First-principles data

| Compound | Space group | Case | Theory | Remark | Result |
|---|---|---|---|---|---|
| one Cu atom on substrate-free monolayer 1H-WSe₂ with a W-centred vacancy including three of its first-shell Se atoms (cut from the top face) | - | - | RPBE on r²SCAN+rVV10 geometries | the same calculation in r2SCAN+rVV10 missed its lab check | depth of the deepest binding site below the free-atom energy (positive if bound) 2.90 eV; saddle-point energy for passing through, measured from the free-atom limit -2.91 eV; energy at the most stable site relative to an adatom on the pristine sheet -2.45 eV; ΔETS for passing through the sheet (ref. adatom on pristine sheet) -2.46 eV |
| one Ag atom on unsupported 1H-MoS₂ monolayer at 6% biaxial tensile strain with a closest pair of S vacancies split between the two faces | - | - | HSE06+rVV10 on r²SCAN+rVV10 geometries | the same calculation in r2SCAN+rVV10 missed its lab check | depth of the deepest binding site below the free-atom energy (positive if bound) 3.65 eV; saddle-point energy for passing through, measured from the free-atom limit -3.29 eV; energy at the most stable site relative to an adatom on the pristine sheet -2.07 eV; ΔETS for passing through the sheet (ref. adatom on pristine sheet) -1.71 eV |
| Cu | Fm3̄m | substitutional Ag-F pair (both on Cu sites), supercell with 108 lattice sites | RPBE on rescaled r²SCAN geometries | the same calculation in r2SCAN missed its lab check on indium's pairs in Cu and Ag | maximum binding energy among the configurations examined (attraction positive) 0.146 eV |
| aluminum adatom on freestanding polycrystalline-type graphene with a 21.8° tilt grain boundary of pentagon-heptagon (5-7) dislocations | - | - | r²SCAN+rVV10 | this method missed its lab check | depth of the deepest binding site below the free-atom energy (positive if bound) 1.84 eV; saddle-point energy for passing through, measured from the free-atom limit 3.39 eV; most favorable site energy measured from bulk aluminum 1.90 eV; formation energy of the pass-through transition state, referenced to bulk Al 7.12 eV; energy at the most stable site relative to an adatom on the pristine sheet -0.76 eV; ΔETS for passing through the sheet (ref. adatom on pristine sheet) 4.46 eV |